{"formula": "structural model 2 of SiO2 on (001)-oriented Si", "case": "Si atom (bonded to 1 H at 1.49 Å, 1 O at 1.63 Å and 2 Si at 2.29 to 2.31 Å; bonded to the added H; 2.3 Å into the Si from the interface) at an O vacancy with added H (charge -1; 1.1 Å into the Si from the interface) in a stack", "xc": "HSE06 ΔSCF", "remark": "atoms' shifts narrowly missed their lab check; one small model of the interface; the passivant doesn't stay bonded at the defect; the frozen core made Si's shifts 12% too large in test molecules", "XPS binding-energy shift of Si 2p from the same atom's defect-free value [eV]": -0.83}
{"formula": "SiO2/4H-SiC(11-20)", "case": "Si atom (bonded to 1 F at 1.58 Å and 3 C at 1.83 to 1.87 Å; bonded to the added F; 0.7 Å into the 4H-SiC from the interface) at a Si dangling bond (backed by three C) with added F (charge +1; spin moment 1 μB; at the interface) in a stack", "xc": "r2SCAN ΔSCF on HSE06 geometries", "remark": "atoms' shifts narrowly missed their lab check; one small model of the interface; the mean of any spin-split line; includes a wider rearrangement of the stack; the frozen core made Si's shifts 12% too large in test molecules", "XPS binding-energy shift of Si 2p from the same atom's defect-free value [eV]": 1.45}
{"formula": "silicon", "case": "Ta interstitial defect (Ta_i), charge -1, atom: Si with 4 Si at 2.34 to 2.42 Å and 1 Ta at 2.77 Å, 2.8 Å from the defect", "xc": "HSE06 ΔSCF on r2SCAN geometries", "remark": "such values missed their lab check; one k-point can split like atoms by about 0.3 eV; the frozen core may make Si's shifts 10 to 20% too large", "binding-energy shift of the Si 2p photoemission peak from its position in the defect-free material [eV]": -0.37}